formula; space group; system; theory; remark; average C–Si bond length (3 bonds of the defect C, 64-site supercell, single k-point) [angstrom]; defect bond length d_F-Si from a single-k-point calculation in the 64-site supercell [angstrom]
diamond cubic Si; Fd3̄m; Cᵢ–Fᵢ center, charge state -1, Cs symmetry; RPBE at r²SCAN's lattice; further local modes may be missing; 1.800; 1.693